monoclinic KAgV2Te2O12 in Cc
functional: r²SCAN+U
E_form: -1.62 eV per atom

tetragonal CrGeTaN4 in P4122
functional: DFT-r2SCAN
pressure derivative of the highest zone-centre vibrational frequency: 4.80 cm⁻¹ per GPa
mode Grüneisen parameter of the highest-frequency zone-center phonon: 1.41
dω/dP of the highest Raman-active mode: 4.80 cm⁻¹ per GPa
min. mode Gruneisen parameter at Γ (wavenumbers over 50 cm⁻¹): 0.12
hydrostatic bulk modulus: 249 GPa
frequency of the highest optical mode at q = 0 neglecting LO–TO splitting: 848 1/cm